First-principles data

Crystal  Space group  Case  Functional  Remark  ΔE$_{f}$ [eV]
Pt$_{5}$AgCu$_{3}$Al$_{3}$  P2/m, No. 10  neutral copper-on-aluminum antisite (Cu$_\text{Al}$) (next to 4 Cu and 8 Pt), 24-atom simulation cell, with respect to the elemental phases  PBEsol  -  1.7
WMoSe$_{3}$Te  P3m1, No. 156  neutral missing selenium atom (v$_\text{Se}$) (site 2 of 3), 24-atom simulation cell, with respect to the elemental phases  LDA  doubtful: it includes the strain energy of another functional's geometry  3.8
TaSiC2  R3m  neutral Ta vacancy, 28-atom cell, from the pure elements  optB86b-vdW  doubtful: it includes the strain energy of another functional's geometry  3.5
Hf$_{3}$ZrO$_{8}$  P2/m, No. 10  neutral missing hafnium atom (v$_\text{Hf}$) (site 2 of 2), 24-atom simulation cell, with respect to the elemental phases  r²SCAN  doubtful: it includes the strain energy of another functional's geometry  18.2
TiTaSi4  Amm2  neutral Si vacancy (site 2 of 4), 30-atom cell, from the pure elements  PBE  doubtful: it includes the strain energy of another functional's geometry  -0.5
TiSn$_{2}$S$_{6}$  P$\bar{3}$m1, No. 164  neutral missing titanium atom (v$_\text{Ti}$), 36-atom simulation cell, with respect to the elemental phases  PBE+D3(BJ)  -  6.2
strontium orthotitanate  Fmmm, No. 69  neutral missing strontium atom (v$_\text{Sr}$), -2% biaxial epitaxial strain on (110) (ordered-phase indexing), 35-atom simulation cell, elemental phases as reference  PBE  -  7.8
HgZnTe$_{2}$  P3m1, No. 156  neutral tellurium-on-mercury antisite (Te$_\text{Hg}$), 36-atom simulation cell, with respect to the elemental phases  PBE+D4  doubtful: it includes the strain energy of another functional's geometry  1.7
tetragonal Bi$_{2}$Pd  -  neutral missing bismuth atom (v$_\text{Bi}$), biaxially strained by -1.2% in the (001) plane, supercell of 27 atoms, bismuth-rich  PBE+D3(BJ)  -  0.9
Ge$_{5}$SiN$_{8}$  I$\bar{4}$, No. 82  neutral missing germanium atom (v$_\text{Ge}$) (site 1 of 2), 28-atom simulation cell, with respect to the elemental phases  r²SCAN  doubtful: it includes the strain energy of another functional's geometry  7.9
SnReS$_{4}$  P$\bar{6}$m2, No. 187  neutral missing tin atom (v$_\text{Sn}$), 24-atom simulation cell, with respect to the elemental phases  PBE+rVV10L  doubtful: it includes the strain energy of another functional's geometry  2.8
SnGeO$_{2}$  P4/nmm, No. 129  neutral tin-on-germanium antisite (Sn$_\text{Ge}$), 32-atom simulation cell, with respect to the elemental phases  SevenNet-0 (machine-learned potential)  doubtful: it includes the strain energy of another functional's geometry  -0.3
Mo2SiGe3  Pmc21  neutral Si vacancy, 24-atom cell, from the pure elements  PBEsol  -  3.1
LiAg$_{3}$O$_{2}$  Ibam, No. 72  neutral lithium-on-silver antisite (Li$_\text{Ag}$) (8-fold site), 24-atom simulation cell, with respect to the elemental phases  PET-OMat-S (machine-learned potential)  -  -2.2
K2OsBr6  Fm-3m  neutral K vacancy, 36-atom cell, from the pure elements  PBEsol  -  3.6
WMoSSe$_{3}$  P3m1, No. 156  neutral missing selenium atom (v$_\text{Se}$) (site 2 of 3), 24-atom simulation cell, with respect to the elemental phases  rev-vdW-DF2  -  2.9